Calculated properties

rev-vdW-DF2 run on nitrogen adatom on the (110) face of molybdenum with a pre-existing adlayer of 2.3 2,4-pentanedionate ligands per nm², 1.75 nm² cell, acac: acetylacetonate (remark: the layer has a lower arrangement that the search missed) finished: net Bader charge on the adsorbate = -1.23 e, work function change on adsorption = -0.02 eV, highest harmonic wavenumber of the adsorbate = 535 cm-1
rev-vdW-DF2 run on SiCl3/IrSi(011) (b < a < c setting, Si-terminated) with 10.2 P/nm² preadsorbed, periodic surface cell of 1.57 square nanometres (remark: the surface itself rearranges; an adsorbed state may be short-lived) finished: net Bader charge on the adsorbate = 0.29 e, work function change on adsorption = 0.23 eV, highest harmonic wavenumber of the adsorbate = 548 cm-1
rev-vdW-DF2 run on Si3H8 adsorbed on Si-terminated C54-TiSi2(111) precovered with 1.7 C6H6 per nm², 1.82 nm² cell (remark: a pose with a barely broken bond is lower; an adsorbed state may be short-lived; it may split as it lands) finished: net Bader charge on the adsorbate = -0.09 e, work function change on adsorption = -0.03 eV, highest harmonic wavenumber of the adsorbate = 2150 cm-1
rev-vdW-DF2 run on RuO4 adsorbate on RuSi(110) in the CsCl structure, terminated by both Ru and Si, carrying 4.1 preadsorbed I per nm², periodic surface cell of 0.97 square nanometres (remark: the surface itself rearranges; the layer rearranges into a higher form than its reference, and a lower one may exist) finished: net Bader charge on the adsorbate = -3.85 e, work function change on adsorption = 0.53 eV, highest harmonic wavenumber of the adsorbate = 614 cm-1
rev-vdW-DF2 run on SiCH3 adsorbate on Mo5Si3(110), Si-terminated finished: net Bader charge on the adsorbate = 0.05 e, work function change on adsorption (one adsorbate per 1.01 nm²) = -0.48 eV, highest harmonic wavenumber of the adsorbate = 3028 cm-1
rev-vdW-DF2 run on adsorbed O3 on Me-amd-precovered (2.5 nm⁻²) Rh(111), 1.57 nm² cell, Me-amd: N,N'-dimethylacetamidinate (remark: includes a transfer of charge that depends on the cell, and is probably overstated; an adsorbed state may be short-lived; only a state on top of the layer, and a chemisorbed one may have been missed; it may split as it lands) finished: net Bader charge on the adsorbate = -0.66 e, work function change on adsorption = 1.20 eV, highest harmonic wavenumber of the adsorbate = 990 cm-1
rev-vdW-DF2 run on Ru(CH3NC(CH3)NCH2)(Me-amd)(CO)2 adsorbed on Ru(0001) precovered with 12.6 Si per nm², 1.59 nm² cell, Me-amd: N,N'-dimethylacetamidinate (remark: the surface itself rearranges; the layer rearranges into a higher form than its reference, and a lower one may exist; an adsorbed state may be short-lived; the layer has a lower arrangement that the search missed; the search may have missed a lower arrangement of the layer) finished: net Bader charge on the adsorbate = -3.18 e, work function change on adsorption = -0.87 eV, highest harmonic wavenumber of the adsorbate = 3077 cm-1
rev-vdW-DF2 run on CHOH adsorbed on Ir(211) precovered with 1.8 CH2CHCH2 per nm², 1.09 nm² cell finished: net Bader charge on the adsorbate = -0.15 e, work function change on adsorption = 0.20 eV, highest harmonic wavenumber of the adsorbate = 3322 cm-1
rev-vdW-DF2 run on Si3H8* on Si-terminated CoSi2(111) precovered by CO* at 3.6 nm⁻², periodic surface cell of 1.12 square nanometres finished: net Bader charge on the adsorbate = 0.01 e, work function change on adsorption = -0.23 eV, highest harmonic wavenumber of the adsorbate = 2168 cm-1
rev-vdW-DF2 run on SiI2 adsorbed on the Si-terminated Mo3Si(110) surface pre-covered by 4.4 Cl nm⁻², periodic surface cell of 1.35 square nanometres finished: net Bader charge on the adsorbate = -0.16 e, work function change on adsorption = -0.13 eV, highest harmonic wavenumber of the adsorbate = 404 cm-1
rev-vdW-DF2 run on SiH3SiH2* on Co/Si-terminated CoSi(100) with 1.9 EtCp/nm², periodic surface cell of 1.56 square nanometres finished: net Bader charge on the adsorbate = -0.04 e, work function change on adsorption = 0.14 eV, highest harmonic wavenumber of the adsorbate = 2067 cm-1